Computed values

According to TASK, monoclinic Ca₂WSe₅ (C2) has an electron band mass of 1.54 m0.

According to DFT (r2SCAN), tetragonal NbNi₂Zn₃ (P4/mmm) has a unit-cell parameter a of 2.845 Å, a lattice parameter c of 9.627 Å, a mass per unit volume of 8.659 g/cc and an average nearest-neighbor distance ⟨dNN⟩ of 2.524 Å.